Calculated properties

Within optB86b-vdW on r²SCAN geometries, interstitial Ir (Ir(i)) diffusion in TaN [P-62m] (remark: not checked against measurements; may not be converged with the cell's size) is found to have a transition-state solution energy of Ir, highest saddle, vs. elemental bulk Ir of 10.51 eV.